crystal; space group; system; functional; remark; result
Ta3Nb5Au2; Amm2; at p = 4 GPa; r²SCAN; without LO-TO splitting; maximum zone-center phonon frequency (no LO-TO splitting) 229 cm-1
BaAuNiAs2; I-4m2; -; AM05; -; formation energy per atom -0.51 eV/atom
L12 Mn3Ge; -; -; r²SCAN; without LO-TO splitting; maximum zone-center phonon frequency (no LO-TO splitting) 263 cm-1
Pb2Zn2S3Se; R-3m; -; PBEsol; -; lowest ω_opt(Γ) (< 0 if imaginary) -91.40 cm-1
In2ZrCl6; P-3m1; -; rVV10; -; "C13 11.59 GPa; C33 34.70 GPa; C44 1.03 GPa; Poisson's ratio (Voigt–Reuss–Hill average) 0.393"
Cs4Cu3Ag; Pmm2; +2% biaxial strain in the (001) plane; r²SCAN; -; calculated electronic band gap 0.00 eV
Ba2ZrTiO6; Fm-3m; -; HSE06; -; formation energy per atom -3.38 eV/atom
BeZn2CdTe4; P-42m; -; r²SCAN; -; "lowest ω_opt(Γ) (< 0 if imaginary) 49.00 cm-1; direction-averaged optical dielectric constant 7.548; isotropically averaged refractive index n(λ → ∞) 2.747"